Computed values

low-density a-InGaZnO₄ model with ρ = 5.24 g·cm⁻³, H atom (neighbours Ga at 1.72 Å (which has 3 O), Ga at 1.74 Å (3 O); nearest O at 2.70 and 2.71 Å) at an O vacancy holding two H (charge +2; as one H on metal and a hydroxyl; the missing O was bonded to 2 Ga and 2 Zn; nearest metals Ga at 1.8 Å, Ga at 1.9 Å, Zn at 2.6 Å, Zn at 3.4 Å and Zn at 3.6 Å) by LAK on r2SCAN geometries (remark: such values missed their lab check, which had only other elements; a learned potential made the glass; includes a lasting rearrangement of the glass) → electric quadrupole coupling constant C_Q of the ²H nucleus 0.079 MHz, electric field gradient asymmetry parameter 0.13
dried amorphous SiO2, with strained, exposed Si and 1.4 free OH per nm², surface O atom (bonded to Si, and to Ta of the adsorbate; 0.9 Å below the adsorbate-free surface's top heavy atom) beside intact adsorbed TaCl5, coverage 0.69 per nm² by r2SCAN on r2SCAN+rVV10 geometries (remark: one small patch, and a learned potential made the glass; the surface is metastable, as it has a lower form; at best metastable, as a reacted form is lower; a bond of the surface opens) → Bader atomic charge q(O) in the electronic ground state -1.43 e, Bader charge on core-ionised O, counting the hole's positive charge -0.85 e
amorphous HfO₂ surface bearing 6.7 OH groups per nm², tetrakis(ethylmethylamido)hafnium adsorbed on a full inhibitor layer of butylphosphonic acid (bound by BuPO3H2 + OH* → PC4H10O3* + H2O; 3.3 per nm²), 1.19 nm² surface unit cell by transition-state theory on HSE06-D3(BJ)//r2SCAN+rVV10 (remark: not checked against measurements; one patch of a glass that a learned potential made; with estimated vibrations) → lg(k_des/s⁻¹), molecular desorption, T = 150 °C 12.0
diamond cubic Si in Fd3̄m, substitutional N complexed with the vacancy (N_Si–V_Si), charge 0, spin 1/2, about Cs symmetry, nucleus: Si with 4 Si at 2.34 to 2.38 Å, 5.9 Å from the atom with the most spin, mean of 2 alike by HSE (remark: the isotropic part lacks core polarization) → ²⁹Si principal hyperfine coupling constant (smallest in magnitude) -16.0 MHz, ²⁹Si A-tensor principal component of second-largest magnitude -16.2 MHz, largest-magnitude principal value of the ²⁹Si hyperfine tensor -26.7 MHz
α-Al₂O₃ (surface orientation (0001), no adsorbates), ordered monolayer of the phosphonic acid C10H6F17O3P (R-PO(OH)2 → RPO3H* + H*, R = 1H,1H,2H,2H-perfluorodecyl, H* on a surface anion), coverage 2.04 molecules nm⁻², 2 per surface cell by rev-vdW-DF2 (remark: this kind of calculation missed its lab check; such tilts were far too large; protons moved, so the layer isn't quite the equation's product; includes a rearrangement of the surface) → mean tilt angle θ of the tails relative to the surface normal 60 degrees
amorphous oxide of In and Zn in the atomic ratio 1:1, Zn atom (bonded to 4 O at 1.88 to 2.30 Å), quenched sample no. 2, free of defects by r2SCAN with semicore states (remark: such values missed their lab check; a learned potential made the glass) → ⁶⁷Zn quadrupole coupling constant (C_Q) 30.3 MHz
the reaction Mo(CH3NCH2)* → Mo* + CH3NCH2* on Mo(111) by r2SCAN+rVV10//rev-vdW-DF2 (remark: the same calculation in rev-vdW-DF2 missed its lab check) → forward barrier Ea,fwd, referenced to the adsorbed reactant 0.71 eV
amorphous In-Ga-Zn-O (In:Ga:Zn = 3:1:2), In atom (neighbours O at 2.11, 2.11, 2.13, 2.13 and 2.28 Å; nearest metal Zn at 3.02 Å), quenched sample no. 4, free of defects by r²SCAN (remark: not checked against measurements; a learned potential made the glass) → initial-state In 1s binding energy relative to the average for indium in the defect-free film 0.30 eV
clean ruthenium (0001) surface, reaction HfCp2Cl2 → Hf(C5H5)2Cl* + Cl* (HfCp2Cl2 = dichlorobis(cyclopentadienyl)hafnium) at a full inhibitor layer of bis(dimethylamino)dimethylsilane (bound by SiMe2(NMe2)2 → SiC6H17N2* + ½ H2; 1.9 per nm²), less one molecule per cell,, 1.57 nm² surface unit cell by r2SCAN+rVV10 (remark: not checked against measurements) → ΔE_rxn (separated reactants → adsorbed products) -1.16 eV
amorphous oxide of In and Ga in the atomic ratio 1:1, Ga atom (with a share of the trapped electrons; neighbours O at 1.87, 1.87 and 1.96 Å; nearest metal Ga at 2.50 Å; 1.51 Å from the defect) at an O vacancy (charge 0; the missing O was bonded to 3 Ga; nearest metals Ga at 1.5 Å, Ga at 1.7 Å, Ga at 2.5 Å, In at 3.0 Å and Ga at 3.3 Å) by r2SCAN ΔSCF (remark: not checked against measurements; a learned potential made the glass) → gallium 2p core-level binding energy minus its mean value in the film without defects -0.48 eV
MFM capacitor at V = 0 (film: Pca21 Hf₀.₅Zr₀.₅O₂ (001), both electrodes: W (110)), 8 cation planes thick, ordered alloy, bcc W strained to fit the film, abrupt single-domain model, polarization counted from cubic fluorite, with 1/2 O removed for each outermost cation at its top interface, polarized away from the top interface, at the interface that the polarization points away from by r2SCAN+rVV10 (remark: not checked against measurements) → Zr(film)–W(electrode) contacts per unit interface area 12.6 per nm², minimum d(Zr–W) across the interface (film Zr, electrode W) 2.89 angstrom, mean contact distance between the film's zirconium and the electrode's tungsten atoms 3.31 angstrom
gas-phase reaction Mg(iPr-amd)2 + HF → MgF(iPr-amd) + HiPr-amd, iPr-amd: N,N'-diisopropylacetamidinato by r2SCAN-D4//PBE0-D3(BJ) (remark: not checked against measurements) → heat of reaction at 298 K (ΔH, negative if exothermic) -9.6 kJ/mol
an As dangling bond (backed by one Al, one Ga and one In) near the interface of Al2O3 on As-terminated In0.5Ga0.5As(001), 1.0 Å into the In0.5Ga0.5As from interface 2, the lower As-terminated (001) face of In0.5Ga0.5As against Al2O3, total charge 0, reaction: As-H + HF → As-F + H2 by HSE (remark: one path at one site in one model; an end point may not be fully relaxed; not checked against measurements) → final-state energy relative to the isolated neutral passivated site and gas-phase HF 1.06 eV, asymptotic reaction energy (separated reactants to separated products) 0.52 eV
4H-SiC, N interstitial complexed with the N interstitial (Nᵢ–Nᵢ), 4H polytype, charge -1, spin 1/2, about C1 symmetry, nucleus: Si with 4 C at 1.85 to 1.90 Å, 2.52 Å from the atom with the most spin by HSE (remark: this charge is never the stable one; the isotropic part lacks core polarization) → ²⁹Si principal hyperfine coupling constant (smallest in magnitude) -115 MHz, ²⁹Si A-tensor principal component of second-largest magnitude -115 MHz, largest-magnitude principal value of the ²⁹Si hyperfine tensor -150 MHz
aqueous ligand substitution [Hf(OH)₄(H₂O)₂] + C₂H₅NO₂ → [Hf(C₂H₅NO₂)(OH)₄(H₂O)] + H₂O, ligand, in any protonation state: glycinate by ωB97M-V/SMD//B3LYP-D4 with no outer waters (remark: not checked against measurements, and ωB97M-V/SMD's mean absolute error on binding constants is 8.1 log units) → log K at 25 °C 3.9, standard free energy of reaction (ΔG°_r, 25 °C) -22.0 kJ/mol
tetragonal CuAl₂ in I4/mcm, freestanding 2.83-nm-thick (110)-oriented thin film, 27-atomic-layer slab, both surfaces Al-terminated, unrelaxed spacing of 0.77 Å to the subsurface Cu layer, T = 300 K, transport along [11̄1̄] by RPBE on rescaled r2SCAN geometries (remark: not checked against measurements) → width-normalized ballistic conductance 32.4 G₀/nm, ballistic conductance per unit cross-sectional area 0.870 ×10¹⁵ S/m², bulk-normalized ballistic conductance per area 0.896, conductivity relative to bulk at the same constant relaxation time 0.766
isolated neutral C–As atom pair, lowest-lying state found, measured from the free-atom dissociation limit by scalar-relativistic ωB97M-V (remark: not checked against measurements) → interaction energy at a separation of 0.4 Å 814.4 eV, interaction energy at a separation of 0.45 Å 578.4 eV, interaction energy at a separation of 0.5 Å 419.2 eV, interaction energy at a separation of 0.6 Å 234.2 eV, interaction energy at a separation of 0.7 Å 139.8 eV, interaction energy at a separation of 0.8 Å 86.32 eV